First-principles data

crystal	space group	functional	min. optical phonon freq. at Γ (imag. as negative) [cm-1]
CuPtCaSi2	I-4m2, No. 119	PET-OMat-S (machine-learned potential)	97.59
Zr2Hg3Cs2S8	P-1, No. 2	MACE-MPA-0 (machine-learned potential)	23.47